Simulation summary

## In2Te3Se2 (space group Cmc2_1, #36)
r2SCAN+rVV10 results
E_f: -0.41 eV atom⁻¹

## AgAsSe2 (space group R-3m, #166)
DFT (PBE) results
E_f: -0.07 eV atom⁻¹
observed: AgAsSe2 (phase not stated): formation enthalpy = -54.4 kJ/mol, or -0.141 eV/atom (298 K, EMF)

## BaSbS2F (space group Pmn21)
r2SCAN+rVV10 results
E_f: -1.96 eV atom⁻¹

## Zr2AsTe (space group P6_3/mmc, #194)
r2SCAN meta-GGA results
E_f: -1.19 eV atom⁻¹